Calculated properties

We ran DFT (r2SCAN) on Ba8Zr3Sb4O24 (I4/mmm) (at 300 kelvin) and found that its lattice thermal conductivity is 4.0 W m-1 K-1, its κL (isotopically pure) is 4.0 W m-1 K-1, its κL at 100 nm grain size is 2.8 W m-1 K-1, its thermal diffusivity due to phonons is 1.7 mm²/s, its heat capacity at constant volume (Cv) is 2.30 MJ/(m³ K) and its anharmonic linewidth/frequency (heat-capacity-weighted, %) is 1.9.